When PrH2(110) deposited on HfS2(0001) is calculated with r2SCAN+rVV10, the minimum atom–atom distance between film and substrate is 2.82 Å and the interfacial dipole is -3.35 eV.